crystal, space group, functional, net magnetization [μ_B/atom]
Ce4O4Se3, Amm2, r2SCAN, 0.36
RhRuCr4, F-43m, r2SCAN, 0.00
NbCaLi2F8, I-4, r2SCAN, 0.08
CuF3, Im-3, r2SCAN, 0.00
Cu3CeRb2F12, R-3m, r2SCAN+U, 0.06
Zn3Sr5, I4/mcm, r2SCAN, 0.04
Ca3EuZr4O12, Pm, r2SCAN, 0.35
IrRhVTa, I-4m2, r2SCAN, 0.00
ZrMnRa2O6, Fm-3m, r2SCAN+U, 0.00
K2Y2US6, C2/m, r2SCAN+rVV10, 0.00
Co6TaHf5, Immm, r2SCAN, 0.56
IrCoYb2O6, C2/m, r2SCAN+U, 0.00